1. LiInI2 in I-42d, (110) surface: r²SCAN+rVV10 ionization potential 5.50 eV
2. CaO3 in Aea2, (100) surface: r²SCAN+rVV10 ionization potential 4.88 eV
3. strontium cobalt fluoride (SrCo₂F₆) in P3̄1m, (101̄1) surface: r²SCAN ionization potential 5.20 eV
4. LaB3O6 in C2/c, (100) surface: r²SCAN ionization potential 6.54 eV
5. Tl3VO4 in P63, (10-10) surface: r²SCAN+rVV10 ionization potential 5.58 eV
6. CaTaAsO₆(310) surface in Pna2₁: r²SCAN ionization potential 7.08 eV
7. copper hafnium nitride (CuHf₂N₃) in R3̄m, (0001) surface: r²SCAN ionization potential 4.62 eV
8. copper aluminum oxide (CuAl₃O₆) in R3̄, (0001) surface: r²SCAN+U ionization potential 6.42 eV
9. nickel molybdenum oxide (NiMo₂O₇) in P1̄, (010) surface: r²SCAN+U+rVV10 ionization potential 8.42 eV
10. strontium iridium oxide (Sr₃Ir₂O₇) in C2/c, (100) surface: r²SCAN ionization potential 2.15 eV
11. Ti3N4 in C2/m, (201) surface: r²SCAN ionization potential 5.73 eV
12. Na3LiBe4Sb4 in P-3m1, (0001) surface: r²SCAN+rVV10 ionization potential 3.57 eV
13. zinc beryllium selenide (ZnBe₄Se₅) in I4̄, (120) surface: r²SCAN ionization potential 6.20 eV
14. lithium silver fluoride (LiAgF₄) in C2/c, (010) surface: r²SCAN+rVV10 ionization potential 9.09 eV
15. CuAu2TaTe4 in P-42m, (100) surface: r²SCAN+rVV10 ionization potential 4.68 eV
16. barium lead sulfide (BaPb₂S₃) in Immm, (130) surface: r²SCAN+rVV10 ionization potential 4.38 eV